{"compound": "NbV5Rh2", "space_group": "P-4m2", "method": "r2SCAN", "ρλ product along the least favorable axis [×10⁻¹⁶ Ω m²]": 14.2}
{"compound": "Zr10Bi3Sb3", "space_group": "P-62m", "method": "r2SCAN", "ρλ product along the least favorable axis [×10⁻¹⁶ Ω m²]": 70.0}
{"compound": "Y5ZrSb6", "space_group": "C2/m", "method": "r2SCAN+rVV10", "ρλ product along the least favorable axis [×10⁻¹⁶ Ω m²]": 39.1}
{"compound": "Mn3N2", "space_group": "R-3c", "method": "r2SCAN", "ρλ product along the least favorable axis [×10⁻¹⁶ Ω m²]": 39.1}
{"compound": "HfTiTaNb", "space_group": "P4mm", "method": "r2SCAN", "ρλ product along the least favorable axis [×10⁻¹⁶ Ω m²]": 13.8}
{"compound": "NdNiAl", "space_group": "P-62m", "method": "r2SCAN", "ρλ product along the least favorable axis [×10⁻¹⁶ Ω m²]": 27.2}
{"compound": "LaPtGa4", "space_group": "Cmcm", "method": "r2SCAN", "ρλ product along the least favorable axis [×10⁻¹⁶ Ω m²]": 27.4}
{"compound": "YRu3Si2", "space_group": "P6/mmm", "method": "r2SCAN", "ρλ product along the least favorable axis [×10⁻¹⁶ Ω m²]": 23.0, "degree of transport spin polarisation [%]": 3}